First-principles data

compound & space group & system & functional & remark & result \\
\hline
rhombohedral ScV$_{2}$AlO$_{6}$ & R3 & neutral vanadium vacancy (site 2 of 2), supercell of 40 atoms & HISS & - & net spin moment of the cell 11 μB; largest spin moment on one atom 1.679 μB \\
rhombohedral Ba$_{3}$NiO$_{4}$ & R-3c & Se dopant on a Ni site, substituted fraction x = 1/4 & DFT-r2SCAN & - & net spin moment of the cell 6 μB; largest spin moment on one atom 1.405 μB \\
Lu2ScAlO6 & R3 & neutral Lu vacancy (site 1 of 2), 40-atom cell & PBEsol+SOC & - & net spin moment of the cell 2.946 μB; largest spin moment on one atom 0.262 μB; largest orbital moment on one atom, in size 0.083 μB \\
tetragonal BeSe & P4/nmm & neutral Be vacancy, supercell of 64 atoms & r2SCAN+D3(BJ) & doubtful: the moment doesn't fit the electron count, so bands are partly filled on this k-mesh & net spin moment of the cell 1.333 μB; largest spin moment on one atom 0.154 μB \\